Calculated properties

[HSE06+BSE] CaSnO3 in R-3: R at 589 nm = 11.43 %, index of refraction n for 589 nm light = 2.022
[r²SCAN] rhombohedral Ta₂Co₃NiSi₆ in R3m, no. 160, under 3 GPa: near-Fermi-level density of states (DOS, window half-width ≈ 0.4 eV) = 0.324 states/eV per atom
[GGA-PBEsol] scheelite-type YVO₄, -4.5% [001] uniaxial strain, lateral dimensions fixed (remark: doubtful): hole effective mass (harmonic mean over directions) = 2.004 m0
[SCAN+rVV10] trigonal ordered Cs₀.₅K₂.₅P in P3m1, no. 156: V/N = 36 Å³/atom